Calculated properties

| formula | system | functional | remark | result |
|---|---|---|---|---|
| a Ga vacancy with added H near the interface of Al2O3 on GaN(0001) | 3.4 Å into the GaN from interface 1, the Ga face, (0001), of GaN against Al2O3 | r2SCAN meta-GGA | one site in one model; the defect moves or rebonds away from this site; includes a wider rearrangement of the stack; the same calculation in HSE06 missed its lab check | transition level above valence band of GaN (+4/+3) 0.12 eV; transition level above valence band of GaN (+3/-1) 0.97 eV |
| H interstitial defect near the SiO2–GaN(1-100) interface | 0.9 Å into the amorphous SiO2 from interface 2, bonded to 1 O at charge +1, bonded to 1 Si at charge -1 | r2SCAN meta-GGA | one site in one model; one charge is only metastable; its depth differs with its charge; the same calculation in HSE06 missed its lab check | transition level above valence band of GaN (+1/-1) 2.46 eV |
| C on Ga's site with added H near the interface of Si3N4 on the polar faces of GaN | 3.7 Å into the GaN from interface 1, the Ga face, (0001), of GaN against Si3N4 | TASK | one site in one model; a metastable level in HSE06; the passivant doesn't stay bonded at the defect; the same calculation in HSE06 missed its lab check | transition level above valence band of GaN (+2/+1) 1.84 eV; transition level above valence band of GaN (+1/0) 1.41 eV |
| an O vacancy near the interface of Al2SiO5 on GaN(0001) | 0.8 Å into the amorphous Al2SiO5 from interface 1, the Ga face, (0001), of GaN against Al2SiO5 | HSE06 hybrid DFT | one site in one model; this method missed its lab check | transition level above valence band of GaN (+1/0) 2.73 eV |
| near-interfacial oxygen vacancy in the HfO2/GaN(0001) system | 0.8 Å into the amorphous HfO2 from interface 1, the Ga face, (0001), of GaN against HfO2, at a site bonded to 1 Ga + 2 Hf | HSE06 hybrid DFT | one site in one model; includes a wider rearrangement of the stack; not converged with the cell's size; a lower structure may be missing; this method missed its lab check | transition level above valence band of GaN (+2/0) 2.02 eV; transition level below conduction band of GaN (+2/0) 1.19 eV; transition level above valence band of amorphous HfO2 (+2/0) 3.02 eV; transition level below conduction band of amorphous HfO2 (+2/0) 2.53 eV |
| an Al vacancy near the interface of pseudomorphic Al0.25Ga0.75N on GaN(0001) | 1.6 Å into the Al0.25Ga0.75N from interface 1, the Ga face, (0001), of GaN against Al0.25Ga0.75N, at a site bonded to 4 N | HSE06 hybrid DFT | one site in one model; a metastable level; the defect moves or rebonds away from this site; a broken-symmetry spin state; this method missed its lab check | transition level above valence band of GaN (+2/+1) 0.98 eV; transition level below conduction band of GaN (+2/+1) 2.23 eV; transition level above valence band of Al0.25Ga0.75N (+2/+1) 1.18 eV; transition level below conduction band of Al0.25Ga0.75N (+2/+1) 2.53 eV |
| Ga vacancy point defect near the junction of GaN(0001) and Al0.5Ga0.5N lattice-coherent with it in the plane | 1.6 Å into the Al0.5Ga0.5N from interface 1, the Ga face, (0001), of GaN against Al0.5Ga0.5N, at a site bonded to 4 N | TASK | one site in one model; a metastable level in HSE06; the defect moves or rebonds away from this site; the same calculation in HSE06 missed its lab check | transition level above valence band of GaN (+3/+2) 0.36 eV |